DFT results

Crystal, Symmetry, Method, CIE L*, CIE a*, b* value, CIELAB chroma C*
CuNi2Sr, "R-3m, #166", DFT-r2SCAN, 78, -2, 3, 4
Ag6Al3Zn2, "R-3m, #166", DFT-r2SCAN, 92, 0.00, 3, 3
Sc2Ru3Ga3, Pmmm, DFT-r2SCAN, 76, 6, 1, 6
Ga2HfPt4Y, "P-6m2, #187", DFT-r2SCAN, 72, 5, 6, 8
Hf2ZrNb, P4/mmm, DFT-r2SCAN, 75, 8, 9, 12
HfPd2Sb, "P4/mmm, #123", DFT-r2SCAN, 79, 1, 7, 8
Sr2PtAu3Zn4, P-4m2, DFT-r2SCAN, 86, 0.00, 5, 5
Au4Ca2Sn3Zn, "P-4m2, #115", DFT-r2SCAN, 80, -3, 5, 6
AuSn2SrZn, "I-4m2, #119", DFT-r2SCAN, 80, -4, -1, 5
CuSb2Zn, "Amm2, #38", DFT-r2SCAN, 83, -1, 10, 10
MoRu3, Imm2, DFT-r2SCAN, 86, 0.00, -1, 1
Fe5Si, Cmmm, DFT-r2SCAN, 78, 2, 5, 5
LaIrPdSi2, I-4m2, DFT-r2SCAN, 76, -4, 13, 13
AlLaRh2Ti, "I-4m2, #119", DFT-r2SCAN, 77, 0.00, -5, 5
Y4ZnIn, P4/mmm, DFT-r2SCAN, 75, 2, 1, 2
Ga4In3Mg2, "P-1, #2", DFT-r2SCAN, 92, 0.00, 0.00, 1